{"formula": "a free-standing (011) film of 8 cation layers cut from polar orthorhombic (Pca21) Hf0.5Zr0.5O2", "case": "polar axis c, Hf and Zr in alternate planes, 1×2 cell, with 3 × (F⁻ added on the positive face and O replaced by F on the negative face) per 75 Å² cell", "xc": "LDA on r2SCAN+rVV10 geometries", "remark": "not checked against measurements; it may have no barrier to the lower form; only metastable", "vacuum level at the polarization's positive face minus that at its negative face [eV]": -0.03}